First-principles data

monoclinic Pd4GeSi3 (No. 6) / r2SCAN+rVV10 / near-Fermi-level density of states (DOS, window half-width ≈ 0.4 eV) 0.263 states/eV per atom
tetragonal WMoAl2 (No. 99), neutral W on the Mo site, calculated in a cell of 32 atoms / LDA / near-Fermi-level density of states (DOS, window half-width ≈ 0.4 eV) 0.533 states/eV per atom
cubic Ni7Si (No. 225) / PBEsol / near-Fermi-level density of states (DOS, window half-width ≈ 0.4 eV) 1.265 states/eV per atom / near-EF spin polarization -34.30 % / maximum site-projected spin moment 0.528 μB
monoclinic NbWS4 (No. 8) / rVV10 / near-Fermi-level density of states (DOS, window half-width ≈ 0.4 eV) 0.378 states/eV per atom
tetragonal TiIrCoAl (No. 99) / mBEEF / near-Fermi-level density of states (DOS, window half-width ≈ 0.4 eV) 0.729 states/eV per atom
orthorhombic CaGa2Sn (No. 62), Ge substituting for Sn, 1 out of 8 / LDA / near-Fermi-level density of states (DOS, window half-width ≈ 0.4 eV) 0.269 states/eV per atom
hexagonal La7Ir3 (No. 186), neutral La monovacancy (site 1 of 3), calculated in a cell of 40 atoms / OFR2 / near-Fermi-level density of states (DOS, window half-width ≈ 0.4 eV) 1.081 states/eV per atom
Fe5Si3 (P63/mcm), Ti substituting for Fe (15-fold site), 1 in 20 / r2SCAN / near-Fermi-level density of states (DOS, window half-width ≈ 0.4 eV) 0.556 states/eV per atom / near-EF spin polarization -38.90 % / net spin magnetization integrated over the cell 36.34 μB / maximum site-projected spin moment 2.891 μB
rhombohedral Ti6NbMoC4 (No. 160), neutral Nb on the Ti site (site 2 of 2), calculated in a cell of 24 atoms / PBEsol / near-Fermi-level density of states (DOS, window half-width ≈ 0.4 eV) 0.726 states/eV per atom
hexagonal MoTaS4 (No. 187), Sb substituting for S (next to 3 Mo), 1 out of 16 / r2SCAN-L / near-Fermi-level density of states (DOS, window half-width ≈ 0.4 eV) 0.537 states/eV per atom
tetragonal Mg12RhIn3 (No. 123), neutral interstitial H, calculated in a cell of 32 atoms / vdW-DF-cx / near-Fermi-level density of states (DOS, window half-width ≈ 0.4 eV) 0.414 states/eV per atom
HfZr2PtTe8 (P3m1), Se substituting for Te (site 3 of 8), 1 in 32 / HSE06+D3(BJ) / near-Fermi-level density of states (DOS, window half-width ≈ 0.4 eV) 0.185 states/eV per atom
tetragonal Ti5Fe4Ga (No. 123), neutral Ti monovacancy (site 3 of 3), calculated in a cell of 40 atoms / r2SCAN / near-Fermi-level density of states (DOS, window half-width ≈ 0.4 eV) 0.372 states/eV per atom
monoclinic PtNb2S4Se2 (No. 12) / HSE06 / near-Fermi-level density of states (DOS, window half-width ≈ 0.4 eV) 0.114 states/eV per atom
cubic strontium ferrate(IV) / LDA+U / near-Fermi-level density of states (DOS, window half-width ≈ 0.4 eV) 0.198 states/eV per atom / near-EF spin polarization 34.28 % / maximum site-projected spin moment 3.644 μB [expt.: ordered moment 2.7 μB (perovskite, for Fe, 77 K, helical spin structure)]
hexagonal Ta2MoN3 (No. 187), P substituting for N (next to 6 Ta), 1 out of 12 / HSE06 / near-Fermi-level density of states (DOS, window half-width ≈ 0.4 eV) 0.243 states/eV per atom